Simulation summary

| Compound | Theory | Remark | Barrier height for diffusive migration along [001] [eV] | Barrier height for diffusive migration along [1-30] [eV] | Minimum migration barrier over directions, relative to the bulk value [eV] | Migration barrier in the easiest direction minus the bulk's, plus the segregation energy [eV] |
|---|---|---|---|---|---|---|
| diffusion of the interstitial N along the Σ5 (310)[001] symmetric tilt grain boundary in fluorite NiSi2 | RPBE | not checked against measurements | 1.52 | 1.67 | 1.20 | -0.59 |